gaseous CH3CH2CH2CH2NH was studied in ωB97M-V//ωB97X-D3(BJ) (remark: not checked against measurements), where its IP_ad (cation rearranges during geometry optimization) equals 5.12 eV.

Within ωB97M-V//ωB97X-D3(BJ), gaseous GeCl2(NEtMe) (name: dichloro(ethylmethylamido)germanium) (remark: not checked against measurements; the ion is at best metastable) is found to have an AIE of 7.29 eV.

Within ωB97M-V//ωB97X-D3(BJ), gaseous Co(tmeda) (name: (tetramethylethylenediamine)cobalt) (remark: not checked against measurements; a ground state's spin is unsure) is found to have an AIE of 4.28 eV and an electron affinity (adiabatic, anion in loosely held pieces) of 0.16 eV.

Within ωB97M-V//ωB97X-D3(BJ), gaseous SF3Br (name: bromotrifluorosulfur) is found to have an AIE of 9.62 eV.

gaseous CH2FCHF (name: 1,2-difluoroethyl radical) was studied in r2SCAN-D4//ωB97X-D3(BJ), where its AIE equals 8.56 eV.

gaseous GeH(NMe3) (name: hydrido(trimethylamine)germanium) was studied in ωB97M-V//ωB97X-D3(BJ) (remark: not checked against measurements), where its AIE equals 5.91 eV.

gaseous CHClBr (name: bromochloromethyl radical) was studied in CCSD(T)//ωB97X-D3(BJ), where its AIE equals 8.17 eV.

Within r2SCAN-D4//ωB97X-D3(BJ), gaseous SeH(tBu) (name: (tert-butyl)hydridoselenium) (remark: not checked against measurements) is found to have an AIE of 8.39 eV.

gaseous CoH2 (name: cobalt dihydride) was studied in ωB97M-V//ωB97X-D3(BJ) (remark: not checked against measurements), where its IP_ad (cation rearranges during geometry optimization) equals 7.32 eV, its vertical EA equals 1.44 eV, its adiabatic electron affinity (AEA) equals 1.46 eV and its vertical photodetachment energy of the anion equals 1.45 eV.

Within CCSD(T)//ωB97X-D3(BJ), gaseous IrO2F2 (name: difluorodioxoiridium) (remark: not checked against measurements) is found to have an AIE of 10.55 eV, a vertical EA of 2.72 eV, an adiabatic electron affinity (AEA) of 4.76 eV and a vertical photodetachment energy of the anion of 5.47 eV.

gaseous InCl(OEt) (name: chloro(ethoxo)indium) was studied in CCSD(T)//ωB97X-D3(BJ) (remark: not checked against measurements; the ion is at best metastable), where its AIE equals 7.54 eV.

Within PBE0-D3(BJ)//ωB97X-D3(BJ), gaseous ZnEt(tBu) (name: (tert-butyl)(ethyl)zinc) (remark: not checked against measurements) is found to have an AIE of 7.37 eV.

Within ωB97M-V//ωB97X-D3(BJ), gaseous RuO2H2 (name: dihydridodioxoruthenium) (remark: not checked against measurements) is found to have an IP_ad (cation rearranges during geometry optimization) of 10.18 eV and an adiabatic electron affinity (AEA) of 2.17 eV.

Within ωB97M-V//ωB97X-D3(BJ), gaseous Ta(tBu)F3 (name: (tert-butyl)trifluorotantalum) (remark: not checked against measurements) is found to have an IP_ad (cation rearranges during geometry optimization) of 6.51 eV.

gaseous ZrMeCl (name: chloro(methyl)zirconium) was studied in ωB97M-V//ωB97X-D3(BJ) (remark: not checked against measurements; a ground state's spin is unsure), where its AIE equals 6.62 eV, its vertical EA equals 0.94 eV and its adiabatic electron affinity (AEA) equals 1.10 eV.

gaseous ReO2(OH) (name: hydroxodioxorhenium) was studied in B2GP-PLYP-D3(BJ)//ωB97X-D3(BJ) (remark: not checked against measurements), where its AIE equals 9.38 eV, its vertical EA equals 1.04 eV, its adiabatic electron affinity (AEA) equals 1.69 eV and its vertical photodetachment energy of the anion equals 2.28 eV.

gaseous OsS3 (name: osmium trisulfide) was studied in B2GP-PLYP-D3(BJ)//ωB97X-D3(BJ) (remark: not checked against measurements; spin-contaminated), where its AIE equals 9.61 eV.

gaseous CH3CH2CH2S was studied in ωB97M-V//ωB97X-D3(BJ) (remark: not checked against measurements), where its IP_ad (cation rearranges during geometry optimization) equals 6.88 eV.

Within r2SCAN-D4//ωB97X-D3(BJ), gaseous CH2FCl (name: chlorofluoromethane) is found to have an AIE of 11.20 eV.

Within ωB97M-V//ωB97X-D3(BJ), gaseous CoI2 (name: cobalt diiodide) (remark: not checked against measurements; a ground state's spin is unsure) is found to have an AIE of 9.69 eV.

Within B2GP-PLYP-D3(BJ)//ωB97X-D3(BJ), gaseous CuCl(OH2) (name: aquachlorocopper) (remark: not checked against measurements; the double hybrid and the other functionals disagree) is found to have an AIE of 9.95 eV.

gaseous SiH(OMe2) (name: (dimethyl ether)hydridosilicon) was studied in ωB97M-V//ωB97X-D3(BJ) (remark: not checked against measurements), where its AIE equals 5.76 eV.

Within ωB97M-V//ωB97X-D3(BJ), gaseous MoFCl4 (name: tetrachlorofluoromolybdenum) (remark: not checked against measurements) is found to have an AIE of 9.55 eV, a vertical EA of 3.85 eV, an adiabatic electron affinity (AEA) of 4.24 eV and a vertical photodetachment energy of the anion of 4.48 eV.

Within ωB97M-V//ωB97X-D3(BJ), gaseous C6H6O2P (SMILES O=[P](O)c1ccccc1) (remark: not checked against measurements) is found to have an AIE of 6.85 eV.

gaseous GaMe2(iPr) (name: isopropyldimethylgallium) was studied in CCSD(T)//ωB97X-D3(BJ) (remark: not checked against measurements), where its AIE equals 7.86 eV.

gaseous GeF2Br2 (name: dibromodifluorogermane) was studied in ωB97M-V//ωB97X-D3(BJ) (remark: not checked against measurements), where its AIE equals 11.14 eV, its vertical EA equals 0.70 eV, its adiabatic electron affinity (AEA) equals 2.14 eV and its vertical photodetachment energy of the anion equals 3.66 eV.

gaseous ZrF2Cl2 (name: dichlorodifluorozirconium) was studied in r2SCAN-D4//ωB97X-D3(BJ) (remark: not checked against measurements), where its AIE equals 11.20 eV, its vertical EA equals 0.26 eV, its adiabatic electron affinity (AEA) equals 1.12 eV and its vertical photodetachment energy of the anion equals 2.05 eV.

Within ωB97M-V//ωB97X-D3(BJ), gaseous Pt(CO) (name: carbonylplatinum) (remark: unsure, as CCSD(T) disagrees) is found to have an AIE of 8.88 eV.

Within PBE0-D3(BJ)//ωB97X-D3(BJ), gaseous GaH2I (name: dihydridoiodogallium) (remark: not checked against measurements) is found to have an AIE of 9.25 eV and an adiabatic electron affinity (AEA) of 0.99 eV.

Within ωB97M-V//ωB97X-D3(BJ), gaseous MoF3Cl2 (name: dichlorotrifluoromolybdenum) (remark: not checked against measurements) is found to have an AIE of 9.75 eV, a vertical EA of 3.25 eV, an adiabatic electron affinity (AEA) of 3.79 eV and a vertical photodetachment energy of the anion of 4.22 eV.

Within ωB97M-V//ωB97X-D3(BJ), gaseous GaF2(C2H4) (name: (ethylene)difluorogallium) (remark: not checked against measurements) is found to have an AIE of 7.60 eV.

Within B2GP-PLYP-D3(BJ)//ωB97X-D3(BJ), gaseous BH(NMe2)2 (name: bis(dimethylamino)borane) (remark: not checked against measurements) is found to have an AIE of 7.64 eV.